Simulation summary

| Compound | Symmetry | System | Method | Remark | Result |
|---|---|---|---|---|---|
| gaseous SnF4(thf) | - | name: tetrafluoro(tetrahydrofuran)tin | ωB97M-V without VV10//ωB97X-D3(BJ) | - | μ_tot 7.45 D |
| ScCl3 adsorbed on (111)-oriented, Al/Sc-terminated Al3Sc after prior adsorption of 10.3 H atoms per nm² | - | 1.16 nm² cell | rev-vdW-DF2 | - | d(Sc_ads–Al_surf), shortest 2.90 Å; shortest Sc-Sc bond length at the adsorbate/surface interface 3.71 Å; d(Cl_ads–Sc_surf), shortest 2.67 Å; r(Sc–Cl) within the adsorbate 2.43 Å |
| TaN | P-6m2, hexagonal | WC-type structure, in uniaxial strain normal to (10-10), lateral lattice held | r2SCAN meta-GGA | - | length of the most stretched Ta–N bond at 15% tensile strain 2.477 Å; length of the most stretched Ta–N bond at 18% tensile strain 2.559 Å; length of the most stretched Ta–N bond at 21% tensile strain 2.652 Å; length of the most stretched Ta–N bond at 24% tensile strain 2.772 Å |
| interstitial O in amorphous In-Ga-Zn-O with an In:Ga:Zn atomic ratio of 3:1:1 | - | at a site where it rests at charge 0 as a peroxide ion, with O bonded to Ga at 1.97 Å, In at 2.19 Å, and O bonded to Zn at 2.01 Å, In at 2.20 Å | HSE06 hybrid DFT | a learned potential made the glass; not checked against measurements, and a related check on crystals missed; the RPA puts such levels lower in energy; one site in one model | (-2/0) level's depth below the conduction band minimum 0.38 eV |
| gaseous Ru(Me-amd) | - | name: (N,N'-dimethylacetamidinato)ruthenium | PBE0-D3(BJ)//ωB97X-D3(BJ) | not checked against measurements; a ground state's spin is unsure | IE_ad 5.60 eV; EA_vert 0.47 eV; electron affinity (adiabatic) 0.58 eV |
| aqueous cleavage of the Hf-O bond of Hf(OH)3-OTi(OH)3 (a cluster model of doped or mixed HfO2) by HF2⁻ | - | 3 further explicit waters, etchant at 1 mol/L, a path on which the metal first binds the new group | LC-ωPBE-D3(BJ)/SMD//B3LYP-D4 | this method missed its lab check; includes the metal's uptake of water; the metal may hold too few waters; forms with a further bridge, which can be much lower, were left out | ΔG of the reactant complex vs. separated reactants (25 °C) -20.1 kJ mol⁻¹; free energy of intermediate 1 (bond not yet cleaved, new ligand other than water bound to the metal) at 25 °C with respect to the separated reactants -87.2 kJ mol⁻¹; Gibbs energy of the Hf–F bond-forming transition state (TS2) at 25 °C measured from the reactants at infinite separation -46.9 kJ mol⁻¹; Gibbs free energy of the second intermediate (bond intact, new non-water ligand on the metal) relative to the separated reactants at 25 °C -118.0 kJ mol⁻¹; TS3 Gibbs energy vs. free reactants (3 H transfers, 25 °C) -60.5 kJ mol⁻¹; third-intermediate free energy relative to infinitely separated reactants (non-water ligand added to the metal, bond still intact, T = 25 °C) -101.4 kJ mol⁻¹ |
| wurtzite-structured Al0.67Sc0.33N(0001) thin film with hafnium (0001) top and bottom electrodes shorted together | - | 8 cation planes thick, ordered alloy with zigzag chains of the rarer cation, hcp Hf strained to fit the film, single domain | r2SCAN+rVV10 | not checked against measurements; an interface reacted; a band edge is near the Fermi level in r2SCAN+rVV10, so carriers may spill into the film | out-of-plane polarisation at the film centre normalised to the bulk value 102 % |
| orthorhombic Pca2₁ HfO2 | - | (011) film at 0% biaxial strain, uniform polarization reversal with the polar and spacer layers swapping roles | DFT-LDA | the same calculation in r2SCAN+rVV10 missed its lab check; real films switch at far lower fields | intrinsic coercive field from the maximum slope of the switching path, forward 19.0 MV/cm; intrinsic coercive field from max. dE/dP along the path, backward switching 19.0 MV/cm |
| methylated amorphous SiO2 with 2.8 Si-CH3/nm² and 1.4 OH/nm² (model of SiOCH) | - | reaction Ru(tmm)(CO)3 → Ru(tmm)(CO)2* + CO (Ru(tmm)(CO)3 = tricarbonyl(trimethylenemethane)ruthenium) at a full inhibitor layer of butyl(dimethylamino)dimethylsilane (bound by SiMe2(nBu)(NMe2) + H* → SiC6H15* + C2H7N; 0.7 per nm²), 1.45 nm² cell | r2SCAN+rVV10 | not checked against measurements; one patch of a glass that a learned potential made; the slab may have a lower form | adsorbed-product state energy with respect to the isolated reactants 1.37 eV; E(separated products) − E(separated reactants) 1.61 eV |
| amorphous InGaZnO4 (a-InGaZnO4) | - | O atom (bonded to 3 Ga at 1.87 to 1.98 Å), defect-free, quenched sample 8 | HSE06 on r2SCAN geometries | such values missed their lab check; a learned potential made the glass | oxygen-17 quadrupolar coupling C_Q 3.31 MHz |
| ligand-exchange equilibrium [NbO(OH)3(H2O)2] + H3PO4 ⇌ [NbO(H2PO4)(OH)2(H2O)2] + H2O in water | - | ligand, in any protonation state: phosphate | ωB97M-V/SMD//B3LYP-D4 with 12 explicit outer waters | not checked against measurements, and ωB97M-V/SMD's mean absolute error on binding constants is 1.8 log units | logarithmic equilibrium constant log K at 25 °C 4.8; ΔrG⦵(25 °C) -27.2 kJ mol⁻¹ |
| the gas-phase dissociative ionization e⁻ + SiHBr2I → SiHBr2⁺ + I + 2 e⁻ | - | - | ωB97M-V//ωB97X-D3(BJ) | not checked against measurements | 0 K thermochemical threshold energy 10.59 eV |